r2SCAN+rVV10 predicts that TlCa$_{2}$Cl$_{5}$ (No. 14) has a density of 3.88 g/cm³, an energy above competing phases of -2 meV/atom and a cohesive energy of 4.08 eV/atom.

r2SCAN meta-GGA gives a CsCuO(100) slab (No. 63) (atoms: as cut) a semilocal ionisation energy of 2.82 eV and a semilocal electron affinity of 1.38 eV.

r2SCAN meta-GGA gives hexagonal yttrium disilicide a density of 4.20 g/cm³, an energy above competing phases of 96 meV/atom, a cohesive energy of 5.03 eV/atom and a states at Fermi level of 0.61 per eV per atom. Experiment gives YSi2 (P6/mmm) a density of 4.265 g/cm³ (hexagonal, X-ray).

r2SCAN meta-GGA gives TiSn$_{2}$O$_{6}$ (No. 136) a binding energy of a hydrogen-like donor of 43.1 meV, an orbital radius of a hydrogen-like donor of 7.0 Å and a static permittivity that screens a point charge of 23.3.

r2SCAN meta-GGA predicts that TcAl$_{2}$ (No. 139) has a density of 5.88 g/cm³, an energy above competing phases of 69 meV/atom, a cohesive energy of 4.94 eV/atom and a states at Fermi level of 0.66 per eV per atom.

band alignment in G0W0 (on r2SCAN's bands) gives the (10-10) surface of wurtzite MgS (P63mc) an ionisation energy by G0W0 at the most stable face of 8.15 eV and an electron affinity by G0W0 of 2.53 eV.

r2SCAN+rVV10 predicts that a neutral Mg vacancy in Mg4Se3S (R3m) (Mg-rich) has a formation energy of 5.75 eV.

r2SCAN meta-GGA predicts that Ca$_{4}$In$_{2}$N (No. 141) has a bulk modulus of 48 GPa.

r2SCAN+rVV10 gives Sc$_{5}$O$_{6}$ (No. 12) a shear modulus of 108 GPa and a Young's modulus of 268 GPa.

r2SCAN+rVV10 gives a neutral silver vacancy in Ag$_{2}$S (silver sulfide) (No. 63) (Ag-rich limit) a formation energy of 0.74 eV.

the study of adsorption in HSE06+D4 (starting from r2SCAN's structures) gives the (001) surface of NaGdO2 (I41/amd) (slab: large) an adsorption energy of CO by HSE06+D4 of -1.05 eV.

the study of adsorption in the RPA (on RPBE's orbitals and structures) predicts that a Pt$_{5}$HgP(001) slab (No. 123) has an energy of H on one atom less that at its best other site, in the RPA of 0.04 eV.